## Pt12Pd3Ga (space group P4/mmm), neutral V(Pt) (site 3 of 5), pure-element reservoirs, 32-atom supercell
PET-MAD-S 1.6 (machine-learned potential) results
E_form: 1.29 eV